[transition-state theory on optB88-vdW//r2SCAN+rVV10 (no better than guessing on published processes)] oxidised-Co model wurtzite CoO(0001) with 5.7 bridging OH per nm² relative to amorphous SiO2 with 4.1 OH per nm², initial uptake of (1,3-cyclohexadiene)(p-cymene)ruthenium with no inhibitor, precursor at 10 Pa (remark: r2SCAN+rVV10 missed its lab check on sticking probabilities; first steps on ideal surfaces, not a film's selectivity; one patch of a glass that a learned potential made; the limits are for a further step that takes 1 s or no time; the slab has a lower form; this approach missed its lab check on selectivity; this method nearly closes the oxide's gap; uptake on SiO2 may be too low; uptake on oxidised Co is rough): lower limit of log10 of the uptake rate on oxidised Co over that on SiO2 (150 °C) = -6.9, lower limit of log10 of the uptake rate on oxidised Co over that on SiO2 (250 °C) = -6.8, lower limit of log10 of the uptake rate on oxidised Co over that on SiO2 (350 °C) = -6.4, upper limit of log10 of the uptake rate on oxidised Co over that on SiO2 (150 °C) = 1.0, upper limit of log10 of the uptake rate on oxidised Co over that on SiO2 (250 °C) = 3.4, upper limit of log10 of the uptake rate on oxidised Co over that on SiO2 (350 °C) = 4.5